unfunctionalized AlN(10-10), ordered monolayer of the phosphonic acid C12H11O3P (R-PO(OH)2 → RPO3H* + H*, R = biphenyl-4-yl, H* on a surface anion), 1-molecule cell, 3.24 molecules/nm² / BEEF-vdW on rev-vdW-DF2 geometries (remark: not checked against measurements; protons moved, so the layer isn't quite the equation's product) / reaction energy per molecule (from the uncoated surface and the gas, negative if favourable): -6.78 eV
AlAs [F-43m], Zn on Al's site at the Al core of the 90° Shockley partial, Burgers vector 1/6⟨112⟩, line along ⟨110⟩, glide plane (111), core structure: glide set, with the double-period reconstruction, one defect per 16.1 Å of line / dielectric-dependent r²SCAN hybrid on r²SCAN geometries (remark: the same calculation in r2SCAN missed its lab check in Si; includes the potential of a charged line, which depends on the cell) / binding energy to the dislocation (positive if they attract, Fermi level at mid-gap, charge +1 at the core and -1 in the bulk): 0.82 eV
sublimation 1/2 Ga2(C4H7O3)2(Me)4(s) → GaC6H13O3(g) (C4H7O3 has SMILES COC(=O)C(C)[O-]), molecular P21 phase with a 2-formula-unit primitive cell / rev-vdW-DF2 (remark: this method missed its lab check on differences between like compounds; this functional's sublimation energies depend on the pseudopotentials) / static sublimation energy (no vibrations): 115.0 kJ/mol / sublimation enthalpy at 298 K: 109.0 kJ/mol
gas-phase oxidative addition WCp2 + CH4 → WH(CH3)Cp2 / transition-state theory with Eckart tunneling on ωB97M-V//ωB97X-D3(BJ) (remark: this method missed its lab check on rates; needs a change of spin, so may be far slower; may be far slower at low pressure; a path in another spin may be far faster; strong spin-orbit coupling is left out) / log10 of the rate constant in cm³ molecule⁻¹ s⁻¹ (100 °C, triplet path, high-pressure limit): -36.3 / log10 of the rate constant in cm³ molecule⁻¹ s⁻¹ (200 °C, triplet path, high-pressure limit): -31.2 / log10 of the rate constant in cm³ molecule⁻¹ s⁻¹ (300 °C, triplet path, high-pressure limit): -27.7 / log10 of the rate constant in cm³ molecule⁻¹ s⁻¹ (400 °C, triplet path, high-pressure limit): -25.3
CSi [P63mc, no. 186], hexagonal wurtzite, tensile loading parallel to [0001], cell otherwise free to deform / r2SCAN (remark: this method missed its lab check) / ideal tensile strength (first peak of the true stress): 48.2 GPa / ratio of the ideal strength to the Young's modulus: 0.084
BN [F-43m], interstitial Si, charge +2, no free-carrier scattering, 1e20 defects/cm³, 300 K, relaxation-time approximation / HSE06 (partly with r²SCAN force constants) + T-matrix and Boltzmann transport (remark: the same calculation in r2SCAN missed its lab check on dopants that give free carriers; the defect's scattering is probably a little low; from a small supercell, whose images affect the defect strongly) / phonon frequency (below which 50% of the heat is carried): 9.9 THz / phonon mean free path (below which 50% of the heat is carried): 71 nm
reaction Rh(acac)(cod)* + H* → Rh(cod)* + Hacac* on Rh(111) precovered with 5.1 H per nm², 1.57 nm² cell, Hacac: acetylacetone (enol), acac: acetylacetonate, cod: 1,5-cyclooctadiene / r²SCAN+rVV10//rev-vdW-DF2 (remark: the same calculation in rev-vdW-DF2 missed its lab check on clean surfaces' barriers; a lower path, on which other bonds change too, may exist; the clean surface's value is doubtful; the slab's lower magnetic state isn't used; the clean surface's cell may differ in width) / energy of the transition state less that on the clean surface, both relative to the gas: -0.22 eV
bare Mo(110), band of the symmetric N-C stretch of CH3 bonded to N (one mode per cell) at the reacting site before the step NMe2* + H* → HNMe2 (earlier: HNMe2 dissociates at a bond to H), 1.1 nm² cell / r²SCAN+rVV10 (remark: not checked against measurements) / infrared intensity (per cell, field normal to the surface): 8.9 km/mol
Al3Ru2 [I4/mmm, no. 139], suspended (001)-oriented film, 2.14 nm in thickness,, atomic layers: 15, termination: Al on Ru (both faces), unrelaxed first interlayer spacing: 1.26 Å, temperature: 300 K, current direction: [110] / PBEsol + non-self-consistent spin-orbit coupling on rescaled r²SCAN geometries (remark: not checked against measurements) / ballistic conductance per width: 13.5 G₀/nm / ballistic conductance per cross-sectional area: 0.491 ×10¹⁵ S/m² / ratio to the bulk's ballistic conductance per area: 0.961 / ratio to the bulk's conductivity (at the same constant relaxation time): 1.06
α-cristobalite SiO2(101) with 4.9 single silanols per nm², loss peak (mostly the O-H stretch of OH bonded to Hf and Si) in the infrared difference spectrum (after less before, reacting groups only, field normal to the surface, 20 cm-1 line width) of the step O-Hf(OMe)3* + H2O → O-Hf(OH)(OMe)2* + MeOH (earlier: Hf(OMe)4 monomer binds at O-H and loses OMe as MeOH), 1.6 nm² cell / r²SCAN+rVV10 (remark: not checked against measurements; the product may have lower forms) / infrared intensity lost (per cell, as that of one line of the same height): 11 km/mol
unfunctionalized RuO2(110), ordered monolayer of the phosphonic acid C8H19O3P (R-PO(OH)2 → RPO3H* + H*, R = octyl, H* on a surface anion), 2-molecule cell, 5.1 molecules/nm² / rev-vdW-DF2 (remark: not checked against measurements; r2SCAN+rVV10's magnetism here may be an artefact) / work function of the uncoated surface: 5.70 eV
bare NiSi(010), in the setting Pnma, whose b is the shortest axis, S atom (bonded to 2 O, and to Ni of the surface) of intact adsorbed SO2, coverage 0.89 per nm² / RPBE ΔSCF on r²SCAN+rVV10 geometries (remark: not checked against measurements; the thin slab distorts; the surface is metastable, as it has a lower form) / core-level S 2p3/2 binding-energy shift (relative to S bonded to 2 O in gaseous SO2, after adding the adsorbate-free surface's work function): -5.23 eV
Al8SbAs7 [F-43m], Te on As's site, an ordered alloy, on the 24g site with 4 Al neighbours at a mean 2.47 Å / HSE06 (remark: a further charge may be stable; this method missed its lab check) / highest stable charge: 1 e / lowest stable charge: 0.00 e
self-trapped holes (a peroxide at charge +2) in amorphous Ga-Zn oxide (Ga:Zn = 5:1), residing within a few Å of an O atom with states at the top of the valence band, original first shell: Ga at 1.82, 1.86 and 1.92 Å / HSE06 (remark: a learned potential made the glass; not checked against measurements, and a related check on crystals missed; one site in one model) / transition level below conduction band (+2/0): 2.62 eV / transition level above valence band (+2/0): 0.91 eV
the reaction Ru(C6H6)(chd)* → Ru(cyclo[CH2CHCHCHCHCH])(C6H6)* + H* on Al-terminated RuAl(100) precovered with 22.3 Ru per nm², 1.61 nm² cell, chd: 1,3-cyclohexadiene / harmonic transition-state theory on RPBE//rev-vdW-DF2 (remark: the surface itself rearranges; an adsorbate's ring lies on the surface, and has nearly left its metal; it may split as it lands; the barrier may be far too high, as the path may not begin at the reactant's lowest pose; the saddle has no imaginary mode on a rigid slab; the program warned about an electronic state; the search may have missed a lower arrangement of the layer; DFT didn't follow the whole path; may be too fast, as any rise to the separated fragments isn't counted) / log10 of the forward rate constant in s⁻¹ (200 °C): -2.1 / log10 of the forward rate constant in s⁻¹ (300 °C): 0.5 / log10 of the forward rate constant in s⁻¹ (400 °C): 2.4
P migration toward the Al-terminated (110) face of Al3Ta from below, P at 1.4 atoms/nm², initial state the most stable site 2.15–5 Å beneath the surface, final state the most stable surface site / RPBE on rescaled rev-vdW-DF2 geometries (remark: not checked against measurements; metastable, as a structure with a displaced host atom lies over 1 eV lower; the saddle leads to a state with a displaced host atom; not the effective barrier, as the route passes a lower minimum that would trap the atom) / energy of the saddle point relative to the starting site (without zero-point energy): 0.32 eV